When the gas-phase reaction Rh(thd)(CO)2 → Rh(CO)2 + thd (thd: 2,2,6,6-tetramethyl-3,5-heptanedionato) is calculated with CCSD(T)//PBE0-D3(BJ) (remark: not checked against measurements), the bond strength as the dissociation enthalpy at T = 298 K is 433.8 kJ mol⁻¹.
We ran ωB97M-V//PBE0-D3(BJ) on the gas-phase reaction AsMe2(hmds) → AsMe2 + hmds (hmds: bis(trimethylsilyl)amido) (remark: not checked against measurements) and found that its bond strength as the dissociation enthalpy at T = 298 K is 292.0 kJ mol⁻¹, its Gibbs energy change on reaction at 298 K and 1 bar is 227 kJ mol⁻¹, its Gibbs energy change on reaction at 500 K and 1 bar is 183 kJ mol⁻¹ and its Gibbs energy change on reaction at 700 K and 1 bar is 140 kJ mol⁻¹.
We ran CCSD(T)//PBE0-D3(BJ) on the gas-phase reaction Sn(allyl)Cl3 → SnCl3 + allyl (remark: not checked against measurements; the program warned about an electronic state) and found that its bond strength as the dissociation enthalpy at T = 298 K is 227.4 kJ mol⁻¹.
We ran PBE0-D3(BJ) on the gas-phase reaction TaCl5(PH3) → TaCl5 + PH3 (remark: not checked against measurements) and found that its bond strength as the dissociation enthalpy at T = 298 K is 66.8 kJ mol⁻¹ and its molar reaction entropy Δ_rS_m at 298 K and 1 bar is 146 J/(mol K).
When the gas-phase reaction Ni(CO)3(NCMe) → Ni(CO)3 + MeCN (NCMe: acetonitrile) is calculated with PBE0-D3(BJ) (remark: this method missed its lab check), the bond strength as the dissociation enthalpy at T = 298 K is 58.3 kJ mol⁻¹ and the molar reaction entropy Δ_rS_m at 298 K and 1 bar is 137 J/(mol K).
We ran r²SCAN-D4//PBE0-D3(BJ) on the gas-phase reaction GaMe(NMe2)2 → Ga(NMe2)2 + Me (remark: not checked against measurements) and found that its bond strength as the dissociation enthalpy at T = 298 K is 291.7 kJ mol⁻¹.
We ran ωB97M(2)//PBE0-D3(BJ) on the gas-phase reaction BCl3(PMe3) → BCl3 + PMe3 (remark: this method missed its lab check) and found that its bond strength as the dissociation enthalpy at T = 298 K is 121.2 kJ mol⁻¹.
We ran r²SCAN-D4//PBE0-D3(BJ) on the gas-phase reaction InCl3(py) → InCl3 + pyridine (py: pyridine) (remark: this method missed its lab check) and found that its bond strength as the dissociation enthalpy at T = 298 K is 135.6 kJ mol⁻¹.
When the gas-phase reaction AsH2(tBu) → AsH2 + tBu is calculated with CCSD(T)//PBE0-D3(BJ), the bond strength as the dissociation enthalpy at T = 298 K is 244.1 kJ mol⁻¹.
We ran CCSD(T)//PBE0-D3(BJ) on the gas-phase reaction TeCl(NHMe) → TeCl + NHMe (remark: not checked against measurements; spin-orbit coupling is treated only roughly) and found that its bond strength as the dissociation enthalpy at T = 298 K is 217.0 kJ mol⁻¹.
We ran ωB97M-V//PBE0-D3(BJ) on the gas-phase reaction Al(NEtMe)3 → Al(NEtMe)2 + NEtMe (remark: not checked against measurements) and found that its bond strength as the dissociation enthalpy at T = 298 K is 393.4 kJ mol⁻¹, its Gibbs energy change on reaction at 298 K and 1 bar is 334 kJ mol⁻¹, its Gibbs energy change on reaction at 500 K and 1 bar is 292 kJ mol⁻¹ and its Gibbs energy change on reaction at 700 K and 1 bar is 251 kJ mol⁻¹.
When the gas-phase reaction Ru(Me-amd)3 → Ru(Me-amd)2 + Me-amd (Me-amd: N,N'-dimethylacetamidinato) is calculated with ωB97M(2)//PBE0-D3(BJ) (remark: not checked against measurements), the bond strength as the dissociation enthalpy at T = 298 K is 295.1 kJ mol⁻¹.